| Formula | Space group | System | Functional | Remark | Result |
|---|---|---|---|---|---|
| non-crystalline In–Ga–Zn oxide with [In]:[Ga]:[Zn] = 1:1:2 | - | O atom (neighbours Zn at 1.83 Å (which has 3 O), Ga at 1.85 Å (4 O), Zn at 1.95 Å (5 O); 3.45 Å from the defect) at an O vacancy holding one H (charge -1; as H on metal; the missing O was bonded to 1 Ga and 2 Zn; nearest metals Ga at 1.8 Å, Zn at 2.0 Å, Zn at 2.6 Å, Zn at 3.2 Å and Zn at 3.7 Å) | LAK on r²SCAN geometries | such values missed their lab check; a learned potential made the glass; it may ionize in a larger cell; metals trap two of the electrons, and in HSE06 such forms are almost never as stable as charge +1; includes a lasting rearrangement of the glass | C_Q(¹⁷O) 4.29 MHz; electric-field-gradient (EFG) asymmetry η 0.50 |
| gaseous Hf(hmds)(OMe)3 | - | hmds: bis(trimethylsilyl)amido | PBE0-D3(BJ) | - | Hf-N bond length (central atom to ligand) 2.065 Å; Hf-O bond length (central atom to ligand) 1.916 Å; intrinsic atomic orbital (IAO) charge of the central Hf atom 1.53 e; net Bader charge on the Hf center 2.64 e |
| α-cristobalite SiO2(101) at a coverage of 4.9 Cl nm⁻² | - | reaction SiMe3(NMe2) → SiMe3* + NMe2* (opening one of the surface's Si-O bonds; SiMe3(NMe2) = (dimethylamino)trimethylsilane), surface cell area 1.63 nm² | r²SCAN+rVV10 | - | length of the new Si-O bond in the product 1.71 Å; length of the new N-Si bond in the product 1.70 Å |
| gas-phase reaction AuMe3(vtms) → AuMe3 + SiMe3(vinyl) | - | vtms: vinyltrimethylsilane | a collision-limit estimate on ωB97M(2)//PBE0-D3(BJ) | not checked against measurements | log10 of an upper bound on the high-pressure rate constant in s⁻¹ at 200 °C 9.5; log10 of an upper bound on the high-pressure rate constant in s⁻¹ at 300 °C 11.3; log10 of an upper bound on the high-pressure rate constant in s⁻¹ at 400 °C 12.6 |
| the reaction cyclo[CCCH(O)CHCH]* + O* → cyclo[CCCCH(O)CH]* + OH* on Ru(10-15) | - | - | rev-vdW-DF2 | - | C-H bond length in the transition state (breaking bond) 1.52 Å; H-O bond length in the transition state (forming bond) 1.25 Å; ν_imag of the transition state (magnitude, slab frozen) 1740 cm⁻¹; net atomic Bader charges summed over the adsorbate in the transition state -2.01 e; E_ZPE(TS) − E_ZPE(IS) -0.19 eV |
| PtAl2 | Fm-3m | interstitial F, most stable site, F next to 2 Al and 1 Pt | r²SCAN | - | QTAIM atomic charge q(F) -0.95 e; V_Bader(F) 11.3 Å3 |
| neutral Xe atom interacting with a neutral Bi atom in vacuum | - | lowest state found, head-on (180° c.m. scattering), c.m. energies | scalar-relativistic r²SCAN | not checked against measurements; lacks spin-orbit coupling, which matters here | distance of closest approach at 1 eV 2.938 Å; distance of closest approach at 3 eV 2.445 Å; distance of closest approach at 10 eV 2.043 Å; distance of closest approach at 30 eV 1.710 Å; distance of closest approach at 100 eV 1.357 Å |
| amorphous InGaO_x (In/Ga = 1/5) | - | O atom (bonded to 1 In and 2 Ga; 2.56 Å from the defect) at an O vacancy (charge +2; the missing O was bonded to 4 Ga; nearest metals Ga at 2.2 Å, Ga at 2.2 Å, Ga at 2.5 Å, Ga at 2.7 Å and Ga at 3.5 Å) | r²SCAN | not checked against measurements; a learned potential made the glass; without the cell's charged background, about 0.2 eV higher per unit of positive charge; with the core hole its sign may differ | initial-state O 1s binding energy relative to the average for oxygen in the defect-free film 0.26 eV; change in the atom's initial-state O 1s binding energy on introducing the defect 0.25 eV |
| amorphous WO3 with 4.1 OH per nm² (a model of tungsten's native oxide) | - | reaction O-H* + Ru(dmpd)2 → O-Ru(dmpd)* + Hdmpd (Ru(dmpd)2 = bis(2,4-dimethylpentadienyl)ruthenium), 1.46 nm² cell, gas at 10 Pa | transition-state theory on rev-vdW-DF2//r²SCAN+rVV10 | not checked against measurements; one patch of a glass that a learned potential made | −k_B d ln k_des/d(1/T) of the gaseous product at 250 °C 0.87 eV; log10 of the rate coefficient for desorption of the gaseous product in s⁻¹ at 250 °C 11.5 |
| cleavage of the Si–O bond by HF in water for the Si(OSiH3)F2-OSiH3 cluster model of SiO2 | - | with 6 extra explicit water molecules and 1 M etchant, via an associative route | ωB97M-V/SMD//B3LYP-D4 | this method missed its lab check; the change with temperature is unreliable | ΔG‡ at 80 °C (maximum rise in G from the reactants or any prior minimum) 54.0 kJ/mol; base-10 logarithm of the per-bond Eyring rate in s⁻¹ at 80 °C and an etchant concentration of 1 mol L⁻¹ 4.9 |
| underdense amorphous InGaZnO4 of density 5.24 g/cm³ | - | O atom (bonded to 1 In and 2 Ga; 3.73 Å from the defect) at an O vacancy holding one H (charge -1; as H on metal; the missing O was bonded to 1 In and 2 Zn; nearest metals In at 1.7 Å, Zn at 1.8 Å, Zn at 1.9 Å, Zn at 2.5 Å and Zn at 3.2 Å) | r²SCAN | not checked against measurements; a learned potential made the glass; metals trap two of the electrons, and in HSE06 such forms are almost never as stable as charge +1; without the cell's charged background, about 0.2 eV higher per unit of positive charge; with the core hole its sign may differ | initial-state O 1s binding energy relative to the average for oxygen in the defect-free film -0.09 eV; change in the atom's initial-state O 1s binding energy on introducing the defect 0.00 eV |
| amorphous InGaO_x (In/Ga = 1/2) | - | Ga atom (bonded to 4 O at 1.82 to 1.90 Å) (the higher in coupling of 2 such), defect-free quenched configuration #2 | HSE06 on r²SCAN geometries | such values missed their lab check; a learned potential made the glass | nuclear quadrupole coupling constant C_Q of ⁷¹Ga -13.3 MHz |